DFT results

According to DFT-r2SCAN, a V_O–NH complex near the m-HfO₂(001)/a-SiO₂ interface (0.7 Å into the monoclinic HfO2 from interface 1) (remark: one site in one model; this method missed its lab check) has a N–H bond length in charge state 0 of 1.013 Å, a harmonic N-H stretching-mode wavenumber (q = 0) of 3493 cm⁻¹, an anharmonic ν̃(N–H) stretch, charge state 0 of 3311 cm⁻¹, a harmonic N-D stretch wavenumber at charge state 0 of 2553 cm⁻¹ and an anharmonic N-D stretching frequency, charge state 0 of 2455 cm⁻¹.

According to DFT-r2SCAN, a regular Si-Si bond with added NH near the interface of Si4O5N2 on Si(001) (0.1 Å into the amorphous Si4O5N2 from interface 2) (remark: one site in one model; the passivant doesn't stay bonded at the defect; the defect moves or rebonds away from this site; this method missed its lab check) has a N–H bond length in charge state 0 of 1.017 Å, a harmonic N-H stretching-mode wavenumber (q = 0) of 3460 cm⁻¹, an anharmonic ν̃(N–H) stretch, charge state 0 of 3302 cm⁻¹, a harmonic N-D stretch wavenumber at charge state 0 of 2529 cm⁻¹ and an anharmonic N-D stretching frequency, charge state 0 of 2443 cm⁻¹.